Calculated properties

[HSE06] K₄NiO₄ (No. 12), antiferromagnetic order between adjacent (010) planes: magnetization M = 0.00 μ_B/atom
[HSE06] MgZn3S2Se2 (Pmm2): ΘD (elastic) = 304.8 K